compound & symmetry & system & functional & remark & result \\
\hline
Ge2YZn2 & P-3m1, No. 164 & - & DFT (LDA) & doubtful: it includes the strain energy of another functional's geometry & heat of formation -0.4 eV atom⁻¹ \\
AgS2Y & P3m1, No. 156 & - & hybrid DFT (HSE06) & - & computed energy gap 3.0 eV \\
Ba2Bi2O2Te3 & C2/m, No. 12 & - & optB88-vdW & - & harmonic mean of the directional hole effective masses 0.332 m_0 \\
Na2AcLuTe4 & P2/m & - & DFT-PBEsol & without LO-TO splitting & ω_max(Γ) 160 cm-1 \\
RhNiAg4 & Pmmm & - & N12 & - & average volume per atom 15 A^3/atom \\
Al2S2Te & I4_1md, No. 109 & - & r2SCAN0 & - & computed direct band gap 4.666 eV \\
Cu7Ge & Fm-3m & +1.5% shear strain between [110] and [001] & DFT (r2SCAN) & - & electronic density of states near the Fermi level (within about 0.2 eV) 0.256 states/eV per atom; E(ε) − E(0) 0.756 meV per atom; tangential stress 1.349 GPa \\
ClF3Pt2Te2 & P1, No. 1 & - & rVV10 & - & VRH shear modulus G 12.33 GPa; Hill-averaged Young's modulus 32.12 GPa; maximum zone-centre phonon frequency ω_max of the modelled cell 365.6 cm-1; ν (Hill average) 0.302 \\
AlAs2Ga5P4 & P3m1, No. 156 & -1% uniaxial strain along [11-20] & GFN1-xTB (tight binding) & - & average volume per atom 24 A^3/atom \\
3R-AgInO2 & - & -1% uniaxial strain along [11-20] & SOGGA & - & softest optical mode frequency at q = 0 (negative if unstable) 82.65 cm-1 \\
O2PbV & R-3m, No. 166 & +2% uniaxial strain along [11-20] & DFT (r2SCAN) & - & average volume per atom 14 A^3/atom \\
C2InSnTi4 & P-6m2, No. 187 & - & PET-MAD-S 1.6 (machine-learned potential) & without LO-TO splitting & ω_max(Γ) 592 cm-1 \\
Cr2NTa & Cmmm, No. 65 & - & DFT-PBEsol & - & electronic density of states near the Fermi level (within about 0.2 eV) 0.713 states/eV per atom; average electron speed at the Fermi level 3.125 10⁵ m/s \\
Ga3N2P & I-4m2 & - & DFT-PBEsol & - & heat of formation -0.3 eV atom⁻¹ \\
MgZrRu4 & F-43m & on the lattice of MgZrFe4 & r2SCAN+rVV10 & - & electronic density of states near the Fermi level (within about 0.2 eV) 0.874 states/eV per atom \\
BiCs2N2Sb & Cm, No. 8 & - & PET-OMAD-S (machine-learned potential) & - & maximum zone-centre phonon frequency ω_max of the modelled cell 2074 cm-1; ΔE_mix vs. C2/m CsBiN and C2/m CsSbN -0.764 meV per atom \\
HgSe3Zn2 & Cc, No. 9 & - & DFT-PBEsol & - & electron effective mass m* 0.04 m_0 \\
AlAsBSb & Pmm2, No. 25 & +3% uniaxial strain along [001] & hybrid DFT (HSE06) & - & computed energy gap 0.0 eV \\
Al2CuPS2 & I-4m2, No. 119 & - & PET-OMat-S (machine-learned potential) & without LO-TO splitting & ω_max(Γ) 451 cm-1 \\
D019 Co3W & P6_3/mmc, No. 194 & -3% biaxial strain in the (0001) plane, other dimensions held & PET-OMat-S (machine-learned potential) & - & E(ε) − E(0) 44.77 meV per atom; mean biaxial stress (tension positive) -22.67 GPa \\
O2SrZn & R-3m, No. 166 & - & DFT-PBEsol & without LO-TO splitting & ω_max(Γ) 759 cm-1 \\
CsCuSe & Cmcm, No. 63 & - & PBE0+SOC & - & computed direct band gap 3.408 eV; VRH shear modulus G 5.98 GPa; Hill-averaged Young's modulus 15.71 GPa; ν (Hill average) 0.313; longitudinal sound velocity vl (polycrystalline) 2.332 km/s; vt (polycrystal) 1.216 km/s \\
IrLiO6Rb2 & Fm-3m, No. 225 & - & MS0 & - & heat of formation -1.1 eV atom⁻¹ \\
Ag2Al3Cu3 & R32, No. 155 & - & DFT (r2SCAN) & - & heat of formation 0.0 eV atom⁻¹ \\
AlPS2TeSe & P1 & - & B3LYP & - & computed energy gap 2.4 eV \\
ScAg2Ga & P4/mmm & on the lattice of ScPd2Ga & optB88-vdW & - & computed energy gap 0.0 eV \\
Al2SiTe & I-42d, No. 122 & +0.75% shear strain between [001] and [100] & hybrid DFT (HSE06) & - & computed energy gap 1.6 eV \\
W2Co3Cu & R-3m & - & DFT (r2SCAN) & doubtful: the cells may be in different spin or electronic states, so their differences needn't come from the stated change & average volume per atom 12 A^3/atom \\
K2Pd3Se4 & Fmmm, No. 69 & - & hybrid DFT (HSE06) & - & computed energy gap 1.5 eV \\
Sb2Se2Te & R-3m, No. 166 & -1% uniaxial strain along [11-20] & rVV10 & - & E(ε) − E(0) 0.515 meV per atom; axial stress under uniaxial loading (tensile positive) -0.554 GPa \\
Ti5Ir & Cmmm & - & RPA@r2SCAN & - & heat of formation -0.3 eV atom⁻¹ \\
Pb2SrTe3 & P-3m1, No. 164 & - & DFT (LDA) & - & electron effective mass m* 0.16 m_0 \\